Calculated properties

| formula | symmetry | system | functional | remark | result |
|---|---|---|---|---|---|
| dipalladium silicide (Pd<sub>2</sub>Si) | P-62m | freestanding 0.96-nm-diameter nanowire oriented along the [2-1-10] direction, 33 atoms per repeat, as Pd22Si11 | RPBE on rescaled r2SCAN geometries | not checked against measurements; partly reconstructed from the ideal cut | E − E<sub>bulk</sub> per atom at 0 K 0.496 eV per atom; energy relative to bulk, normalised to the nominal surface area (T = 0 K) 1.31 J m⁻² |
| one Ar atom on free-standing monolayer 1H-MoS2 with a vacancy of one Mo and three of its S neighbours (cut from the upper face) | - | - | rev-vdW-DF2 on r2SCAN+rVV10 geometries | r2SCAN+rVV10 missed its lab check on the few such cases measured; the defect has reconstructed, with an atom moved to another site; partly strain, at r2SCAN+rVV10's lattice constant | E<sub>TS</sub> − E<sub>sheet</sub> − E<sub>gas</sub> for permeation 4.07 eV; sieving barrier relative to the upper-side physisorption well 4.18 eV; activation energy E<sub>a</sub> from the in-pore minimum to the highest point of the crossing path 4.20 eV |
| the reaction AlCl3* → AlCl2* + Cl* on Al-terminated Al3Ta(110) precovered with 5.7 I per nm² | - | 1.4 nm² cell | r2SCAN+rVV10//rev-vdW-DF2 | the same calculation in rev-vdW-DF2 missed its lab check on clean surfaces' barriers; it binds differently on the clean surface | E<sub>TS</sub>(covered) − E<sub>TS</sub>(clean), both relative to the gas phase 1.22 eV |
| amorphous indium gallium zinc oxide with an atomic ratio of In:Ga:Zn = 5:1:3 | - | O atom (neighbours Zn at 1.87 Å (which has 4 O), In at 2.08 Å (5 O), In at 2.12 Å (5 O); 2.62 Å from the defect) at an O vacancy holding one H (charge -1; as H on metal; the missing O was bonded to 3 In and 1 Zn; nearest metals In at 2.0 Å, In at 2.0 Å, Zn at 2.3 Å, In at 2.5 Å and In at 3.7 Å) | HSE06 on r2SCAN geometries | such values missed their lab check; a learned potential made the glass; it may ionize in a larger cell; metals trap two of the electrons, and in HSE06 such forms are almost never as stable as charge +1 | ¹⁷O NMR quadrupolar coupling parameter C_Q 3.15 MHz; EFG asymmetry parameter η 0.60 |
| (0001)-oriented β-Si<sub>3</sub>N<sub>4</sub> with a mixed surface termination of F (6.0 per nm²) and NH (6.0 per nm²) | - | ligand transfer F* + SiCl2(CH3)2 → Cl* + SiFCl(CH3)2, which hands Cl to a top Si atom (originally bonded to 3 N and 1 F), 1.50 nm² cell | ωB97M-V//r2SCAN+rVV10 with a CCSD(T) cluster correction | r2SCAN+rVV10 missed its lab check on barriers | E(TS) − E(adsorbed state) 2.33 eV; apparent activation barrier relative to the separated reactants 1.88 eV; reverse reaction barrier with the products still adsorbed 2.27 eV; overall activation energy with desorption included, taken as the largest climb from any state to a later one 2.33 eV |
| ordered Hf<sub>0.5</sub>Zr<sub>0.5</sub>O<sub>2</sub> | Pc | nearest-neighbor F<sub>O</sub>–Ta<sub>Hf</sub> pair, polar orthorhombic phase, Hf and Zr in alternate (001) planes, charge -1, spin 1/2, on the O site with 2 Hf and 2 Zr at a mean 2.19 Å, about C1 symmetry, nucleus: Zr with 7 O at 2.04 to 2.31 Å, 3.17 Å from the atom with the most spin | r2SCAN on HSE06 geometries | hardly checked against measurements for such a metal; this charge is never the stable one; the isotropic part is numerically unsure by about 3 MHz; the isotropic part lacks core polarization; in a test radical the isotropic part was over 25% off the all-electron value | a<sub>iso</sub>(⁹¹Zr) 17.1 MHz |
| C | Fd-3m | Te on C's site next to a vacancy of C, in the lowest form on its migration path | hybrid DFT (HSE06) | depends on the cell's size; the same calculation in r2SCAN missed its lab check | algebraically smallest eigenvalue of P<sub>ij</sub>, the elastic dipole tensor, in the 0 charge state (positive if the crystal expands) -5.9 eV; second-largest principal component of the elastic dipole tensor for charge state 0 (positive if the defect expands the lattice) 47.8 eV; highest principal component of the elastic dipole tensor, P<sub>max</sub> (charge state 0, positive for expansion of the host) 47.8 eV |
| germanium vacancy close to the interface between SiO<sub>2</sub> and Si<sub>0.75</sub>Ge<sub>0.25</sub>(110) strained to the Si lattice constant | - | 4.8 Å into the Si0.75Ge0.25 from interface 1, at a site bonded to 1 Ge + 3 Si, Fermi level at the VBM of Si0.75Ge0.25, against Ge | HISS | one site in one model; a nearby site is lower; a lower state of another sort isn't counted; not checked against measurements | E^f (q = 0) 4.00 eV |